Simulation summary

CHGNet 0.3.0 (machine-learned potential) gives Nb3MoO6 in R3, rhombohedral a volume of 12.0 A^3/atom.
MACE-MPA-0 (machine-learned potential) predicts that ordered In1.5Al0.5O3 in R3, rhombohedral has a volume of 11.9 A^3/atom.
PET-OMat-S+D3(BJ) (machine-learned potential) gives Cs4MnAs2Cl12 in R-3m, rhombohedral (uniaxial strain ε = +0.75% along [1-100]) a volume of 29.5 A^3/atom.
PBE gives ordered Sn0.5Ge0.3Si0.2 in Cm, monoclinic (+1% (001) biaxial strain) a volume of 29.5 A^3/atom.